Simulation summary

[r2SCAN on HSE06 geometries] anatase TiO2, N atom occupying an O lattice site (N_O), charge +2, spin 1/2, about Cs symmetry, nucleus: Ti with 5 O at 1.84 to 2.09 Å and 1 N at 1.97 Å, 1.97 Å from the atom with the most spin (remark: this charge is never the stable one): quadrupole coupling eQVzz/h of ⁴⁷Ti = 31.5 MHz, net spin on the atom (in its Voronoi cell) = -0.023 electrons